Calculations on a Ga atom (bonded to 5 O; 3.40 Å from the defect) at an O vacancy holding one H (charge -1; as H on metal; the missing O was bonded to 1 Ga and 2 Zn; nearest metals Zn at 1.8 Å, Zn at 2.5 Å, Ga at 2.7 Å, Zn at 3.4 Å and Ga at 3.8 Å) in low-density a-InGaZnO4 (ρ = 5.53 g/cm³) with r²SCAN (remark: not checked against measurements; a learned potential made the glass; metals trap two of the electrons, and in HSE06 such forms are almost never as stable as charge +1; without the cell's charged background, about 0.2 eV higher per unit of positive charge; with the core hole its sign may differ) yield an initial-state Ga 1s core-level binding energy shift relative to the Ga average in the defect-free film of -0.19 eV and an initial-state chemical shift of the Ga 1s XPS binding energy from the same atom's defect-free value of 0.03 eV.